Task: estimate the r²SCAN result for BaTcO4Cl in C2/m.
Answer: field gradient Vzz (Ba) -5.26 ×10²¹ V/m², field gradient's asymmetry (Ba) 0.28, quadrupole coupling size (Ba) 30.0 MHz, highest NQR line (Ba) 15.2 MHz, field gradient Vzz (Tc) -2.79 ×10²¹ V/m² and field gradient's asymmetry (Tc) 0.45

Task: estimate the r²SCAN result for Hf4 Ni15 Sn1 in P4/mmm, no. 123.
Answer: electrons per atom (filled shells, Hf 5d) 3.3, band centre from the Fermi level (filled shells, Hf 5d) -3.55 eV, electrons per atom (filled shells, Ni 3d) 8.9, band centre from the Fermi level (filled shells, Ni 3d) -2.30 eV, electrons per atom (filled shells, Sn 5s) 1.5 and band centre from the Fermi level (filled shells, Sn 5s) -8.86 eV

Q: What does r2SCAN+U give for F7 Fe1 Sr2 in P2$_{1}$/c, no. 14?
A: The elastic constant (C11) is 106 GPa, the elastic constant (C12) is 55.0 GPa, the elastic constant (C13) is 58.3 GPa, the elastic constant (C22) is 132 GPa, the elastic constant (C23) is 69.0 GPa and the elastic constant (C33) is 121 GPa.

Task: estimate the r2SCAN+rVV10 result for Tl2InSbCl6 in R3.
Answer: distance to the next valence band 1.15 eV